Compound & System & Method & N 1s binding energy (referenced to the vacuum level of the adsorbate-free surface, calibrated to one measured line) [eV] \\
\hline
bare MgO(100) & N atom (bonded to H and 2 C, and to Mg of the surface) of intact adsorbed HNMe2, coverage 0.71 per nm² & r2SCAN ΔSCF on r2SCAN+rVV10 geometries & 404.74 \\